DFT results

rev-vdW-DF2 run on nitrogen atom adsorbed on the Ni/Si termination of NiSi(111), axes b < a < c, the most weakly bound atom of an adsorbed layer of 10.4 N atoms/nm² (8 per cell), with the others left on the surface, most stable site finished: N height above the topmost atoms of the clean surface = 0.76 Å, distance between N and the closest Si atom = 1.71 Å, distance between N and the closest Ni atom = 1.91 Å, distance from N to its nearest N neighbor in the adlayer = 2.77 Å, partial charge on N from Bader analysis = -1.91 e
rev-vdW-DF2 run on single N-for-Si substitution 5.1 Å under the mixed Si–Ti termination of Ti5Si3(0001) finished: N height above the topmost atoms of the clean surface = -5.22 Å, off-site relaxation distance of nitrogen = 0.62 Å, distance between N and the closest Ti atom = 2.05 Å, partial charge on N from Bader analysis = -1.64 e, maximum atomic displacement d_max in the host = 0.25 Å
rev-vdW-DF2 run on N in place of one Si atom 4.5 Å below the Si-terminated IrSi(011) surface, axes b < a < c, N relaxes off the site finished: N height above the topmost atoms of the clean surface = -4.57 Å, off-site relaxation distance of nitrogen = 0.88 Å, distance between N and the closest Ir atom = 2.01 Å, partial charge on N from Bader analysis = -0.71 e, maximum atomic displacement d_max in the host = 0.19 Å
rev-vdW-DF2 run on interstitial nitrogen impurity just beneath the (111) face of rhodium, 1.8 N atoms/nm², lowest-energy site within 2.15 Å below the surface finished: N height above the topmost atoms of the clean surface = -0.36 Å, distance between N and the closest Rh atom = 1.87 Å, partial charge on N from Bader analysis = -0.74 e
rev-vdW-DF2 run on atomic N on the Si-terminated C54-TiSi2(111) surface, axes a < b < c, 1.5 N atoms/nm², most stable site (remark: the clean surface is partly reconstructed) finished: N height above the topmost atoms of the clean surface = 0.00 Å, distance between N and the closest Si atom = 1.76 Å, distance between N and the closest Ti atom = 2.10 Å, partial charge on N from Bader analysis = -2.02 e
rev-vdW-DF2 run on atomic N adsorbate on the Mo(110) slab, weakest-bound N at 5.3 atoms/nm² (3/cell), most stable site, others still adsorbed finished: N height above the topmost atoms of the clean surface = 1.22 Å, distance between N and the closest Mo atom = 1.93 Å, distance from N to its nearest N neighbor in the adlayer = 3.38 Å, partial charge on N from Bader analysis = -1.17 e
rev-vdW-DF2 run on N substituting for one Si atom at a depth of 1.9 Å in Si-terminated TaSi2(10-12), N displaced from the lattice site after relaxation finished: N height above the topmost atoms of the clean surface = -0.67 Å, off-site relaxation distance of nitrogen = 1.28 Å, distance between N and the closest Si atom = 1.90 Å, distance between N and the closest Ta atom = 2.14 Å, partial charge on N from Bader analysis = -1.80 e, maximum atomic displacement d_max in the host = 0.14 Å
rev-vdW-DF2 run on N/RuAl(100) (Al-terminated surface), N coverage 1.4 atoms/nm², lowest-energy site finished: N height above the topmost atoms of the clean surface = 0.77 Å, distance between N and the closest Al atom = 2.05 Å, distance between N and the closest Ru atom = 2.34 Å, partial charge on N from Bader analysis = -2.13 e
rev-vdW-DF2 run on W(110) slab with a single N-for-W substitution at 4.4 Å depth, N displaced from the lattice site after relaxation finished: N height above the topmost atoms of the clean surface = -4.45 Å, off-site relaxation distance of nitrogen = 1.35 Å, distance between N and the closest W atom = 2.07 Å, partial charge on N from Bader analysis = -1.38 e, maximum atomic displacement d_max in the host = 0.25 Å
rev-vdW-DF2 run on N in place of one Ta atom 3.7 Å below the N-terminated ε-TaN(10-11) surface, N relaxes off the site (remark: metastable, as a structure with a displaced host atom lies over 1 eV lower) finished: N height above the topmost atoms of the clean surface = -2.46 Å, off-site relaxation distance of nitrogen = 1.90 Å, nearest N–N distance for the N atom = 1.47 Å, partial charge on N from Bader analysis = -0.90 e, maximum atomic displacement d_max in the host = 0.40 Å
rev-vdW-DF2 run on single N-for-Al substitution 2.5 Å under the mixed Al–Sc termination of Al3Sc(111), N displaced from the lattice site after relaxation finished: N height above the topmost atoms of the clean surface = -1.20 Å, off-site relaxation distance of nitrogen = 2.26 Å, distance between N and the closest Al atom = 1.98 Å, distance between N and the closest Sc atom = 2.07 Å, partial charge on N from Bader analysis = -2.30 e, maximum atomic displacement d_max in the host = 0.30 Å
rev-vdW-DF2 run on single N-for-Si substitution 3.4 Å under the mixed Si–Ti termination of TiSi(210), axes b < c < a, N relaxes off the site finished: N height above the topmost atoms of the clean surface = -3.18 Å, off-site relaxation distance of nitrogen = 0.82 Å, distance between N and the closest Ti atom = 1.92 Å, partial charge on N from Bader analysis = -1.57 e, maximum atomic displacement d_max in the host = 0.40 Å